DFT results

[DFT (r2SCAN)] Ti2Mn2CoS8 (C2/m) (remark: without LO-TO splitting): highest-frequency Γ mode without LO–TO splitting = 362 cm⁻¹
[DFT (r2SCAN)] GaScLa2O6 (P21/c) (remark: without LO-TO splitting): highest-frequency Γ mode without LO–TO splitting = 690 cm⁻¹
[DFT (r2SCAN)] Ba2NO6H3 (P-62m) (remark: without LO-TO splitting): highest-frequency Γ mode without LO–TO splitting = 3775 cm⁻¹
[DFT (r2SCAN)] Cu2BiO4 (I41/a) (remark: without LO-TO splitting): highest-frequency Γ mode without LO–TO splitting = 635 cm⁻¹
[DFT (r2SCAN)] Y2SeF4 (R-3m) (remark: without LO-TO splitting): highest-frequency Γ mode without LO–TO splitting = 417 cm⁻¹
[DFT (r2SCAN)] double perovskite IrCaSr2O6 (remark: without LO-TO splitting): highest-frequency Γ mode without LO–TO splitting = 750 cm⁻¹
[r²SCAN+rVV10] BiGeTe3 (C2/m) (remark: without LO-TO splitting): highest-frequency Γ mode without LO–TO splitting = 170 cm⁻¹
[r²SCAN+rVV10] InSb3Se6 (P21/m) (remark: without LO-TO splitting): highest-frequency Γ mode without LO–TO splitting = 227 cm⁻¹
[r²SCAN+rVV10] C5H8LiNO4 (P1) (remark: without LO-TO splitting): highest-frequency Γ mode without LO–TO splitting = 3223 cm⁻¹
[DFT (r2SCAN)] RhMgF6 (P312) (remark: without LO-TO splitting): highest-frequency Γ mode without LO–TO splitting = 614 cm⁻¹
[DFT (r2SCAN)] ScAlB2O6 (R-3) (remark: without LO-TO splitting): highest-frequency Γ mode without LO–TO splitting = 1252 cm⁻¹
[r²SCAN+U] TaCrO4 (I41md) (remark: without LO-TO splitting): highest-frequency Γ mode without LO–TO splitting = 858 cm⁻¹
[DFT (r2SCAN)] Ba2SrIrO6 (C2/m) (remark: without LO-TO splitting): highest-frequency Γ mode without LO–TO splitting = 755 cm⁻¹
[r²SCAN+U] AuNiAgO4 (Imma) (remark: without LO-TO splitting): highest-frequency Γ mode without LO–TO splitting = 581 cm⁻¹
[DFT (r2SCAN)] YAsSe (Pnma) (remark: without LO-TO splitting): highest-frequency Γ mode without LO–TO splitting = 204 cm⁻¹
[DFT (r2SCAN)] Sc3SiSe2 (C2/c) (remark: without LO-TO splitting): highest-frequency Γ mode without LO–TO splitting = 351 cm⁻¹